Computed values

Crystal & Symmetry & Case & Method & Remark & ⁹¹Zr Fermi contact term A_iso [MHz] \\
\hline
monoclinic ZrO2 & P2_1/c, No. 14 & Ca_Zr–H_i complex, charge 0, spin 1/2, about C1 symmetry, nucleus: Zr with 7 O at 2.09 to 2.17 Å, 2.09 Å from the atom with the most spin & DD-PBE0 on HSE06 geometries & this charge is never the stable one; the isotropic part is numerically unsure by about 3 MHz; the isotropic part lacks core polarization & 12.2 \\